crystal & symmetry & theory & theoretical bandgap [eV] \\
\hline
silicon mononitride (SiN) & Cmc2$_{1}$ & HSE06 hybrid DFT & 2.5 \\